Formula	Symmetry	System	Theory	Atomic volume [Å3/atom]
SrCuS2O6	P21	-	DFT (r2SCAN)	13.6
Co$_3$O$_2$F$_4$	P2$_1$	-	DFT (r2SCAN)	10.7
Cr4Si3	I222	-	DFT (r2SCAN)	12.9
PdTe$_4$	P2/m	-	r²SCAN+rVV10	27.8
FeIrGa	Imm2	-	r²SCAN+rVV10	13.5
ScZrNi2Si2	P-6m2	-	DFT (r2SCAN)	15.2
MgNiRuO$_4$	Imma	-	r²SCAN+U	10.9
Y$_3$NiHfN$_5$	P$\bar{1}$	-	DFT (r2SCAN)	12.7
La3B2	P4/mbm	no spin	DFT (r2SCAN)	24.3
LaGeP$_2$	P4/mbm	-	r²SCAN+rVV10	20.7
MnMo2O4	Fd-3m	-	r²SCAN+U	12.5
HgAuTe$_2$	R$\bar{3}$m	-	DFT (r2SCAN)	26.1
LiPb$_4$MnTa$_5$S$_{11}$	R3m	-	DFT (r2SCAN)	20.6
BaMoS$_3$	Pnma	-	DFT (r2SCAN)	23.4
KBC$_2$O$_6$	I$\bar{4}$2d	-	hybrid DFT (HSE06)	13.6
Y$_{12}$Fe$_2$Ni$_2$CuPb	Immm	-	DFT (r2SCAN)	25.5
RuSb$_2$Te$_4$	C2/m	spin-unpolarized	DFT (r2SCAN)	32.6
Sc$_3$Se$_3$S	Cm	-	r²SCAN+rVV10	22.0
Cs$_3$Au$_3$Bi$_2$	Cmcm	-	DFT (r2SCAN)	42.5
Nb$_5$B$_3$	Cmcm	-	DFT (r2SCAN)	13.1
Zn$_2$Ga$_2$Se$_5$	Pm	spin-unpolarized	r²SCAN+rVV10	23.0
WSbO5	Pc	-	r²SCAN+rVV10	12.5
RbSrBr3	Cmcm	-	DFT (r2SCAN)	37.3
Mg3Hf	Pm-3m	no spin	r²SCAN+rVV10	21.4
CrMn$_3$Al$_2$B$_4$	Pmm2	-	DFT (PBEsol)	8.9
Ag$_2$Zn$_2$SiO$_5$	Cmcm	-	DFT (r2SCAN)	15.5
CuMgMo2N3	P2/m	-	DFT (r2SCAN)	10.1
GeMoO$_4$	P2$_1$/c	-	DFT (r2SCAN)	10.3
Ca$_2$CuFeO$_3$S	P4/nmm	-	DFT (r2SCAN)	13.5
Ba3YInSb4	P63/mmc	-	DFT (r2SCAN)	37.5
Fe$_2$SeS$_2$	P2$_1$/c	-	r²SCAN+rVV10	17.8
HfTiSe$_3$	C2/m	-	r²SCAN+rVV10	22.1